Calculated properties

| formula | case | theory | remark | result |
|---|---|---|---|---|
| hydroxyl-terminated hexagonal La2O3(0001) with a surface OH density of 10.0 nm⁻² | surface O atom (bonded to 2 La, and to Hf of the adsorbate; 0.2 Å below the adsorbate-free surface's top heavy atom; one of 2 alike) beside the adsorbed product of the step O-H* + O-Hf(NEtMe)3* → (O)2Hf(NEtMe)2* + HNEtMe (earlier: Hf(NEtMe)4 binds at O-H and loses NEtMe as HNEtMe), coverage 0.83 per nm² | r2SCAN+rVV10 | one of several forms of this termination; the surface is metastable, as it has a lower form; the product may have lower forms | shortest bond length O-La 2.45 Å; longest bond length O-La 2.47 Å; bond length O-Hf (to the adsorbate) 1.96 Å |
| reaction Ti(NH2)CpCl2* → TiCpCl2* + NH2* on N/Ti-terminated TiN(100) | - | r2SCAN+rVV10//rev-vdW-DF2 | this method puts whole depositions too far uphill | reaction energy (each species adsorbed separately) 0.41 eV |
| aqueous Si-O scission with F⁻ as the etching species (Si(OSiH3)2F-OSiH3 cluster for SiO2) | 3 further explicit waters, etchant at 1 mol/L, associative path | DLPNO-CCSD(T)/CBS//B3LYP-D4 plus ωB97M-V/SMD solvation | this method missed its lab check; the change with temperature is unreliable | log10 of the Eyring rate per bond in s⁻¹ (80 °C, 1 mol/L of etchant) -4.2 |
| dissociation of adsorbed cyclo[C(CH3)(SiH2)CHCHCHCH] into adsorbed MeCp and SiH2 on the Si-terminated (011) surface of PtSi (lattice parameters b < a < c) | - | harmonic transition-state theory on RPBE//rev-vdW-DF2 | - | log10 of the forward rate constant in s⁻¹ (200 °C) 4.2; log10 of the forward rate constant in s⁻¹ (300 °C) 6.0; log10 of the forward rate constant in s⁻¹ (400 °C) 7.2; log10 of the backward rate constant in s⁻¹ (300 °C, per site at unit coverages) 6.3 |
| amorphous SiO2 slab with an areal density of 4.1 OH per nm² | etch step (*O)2SiF2 + H2O(g) → (*O)SiF2(OH) + *OH (H2O breaking the Si-O back bond; once the site has reacted with 1 HF), at a site where one Si atom starts bonded to F at 1.57, F at 1.58, O at 1.59, O at 1.61 Å, 1.45 nm² cell | RPBE//r2SCAN+rVV10 | r2SCAN+rVV10 missed its lab check on barriers; one patch of a glass that a learned potential made; one site of one small amorphous model; the surface is metastable, as it has a lower form | activation barrier (from the adsorbed state) 1.44 eV; transition-state energy (relative to the separated reactants) 1.11 eV; reverse barrier 0.80 eV |
| tetragonal (P42/nmc) HfO2 with Ce on 6.25% of the cation sites | clamped to the polar phase's (111) plane at +1% biaxial strain, in its own lowest orientation, one quasi-random Hf30Ce2O64 cell | r2SCAN | not checked against measurements; the tetragonal cell is distorted, and is tetragonal only on average | mean optical permittivity 4.81 |
| adsorbed SiClF on Co/Si-terminated CoSi(100) | - | optB88-vdW//rev-vdW-DF2 | the same calculation in rev-vdW-DF2 missed its lab check | formation energy (against HF(g), SiH4(g), HCl(g) and H2(g)) -2.83 eV |
| reaction of Mo(C6H6)2(g) with Si2H6(g) to give MoSi2(s), 2 C6H6(g) and 3 H2(g) | - | r2SCAN+rVV10//rev-vdW-DF2 | this method missed its lab check, putting depositions too far uphill | electronic reaction energy -3.45 eV; reaction free energy with each gas at 1 bar (200 °C) -5.16 eV; reaction free energy with each gas at 1 bar (300 °C) -5.50 eV; reaction free energy with each gas at 1 bar (400 °C) -5.84 eV |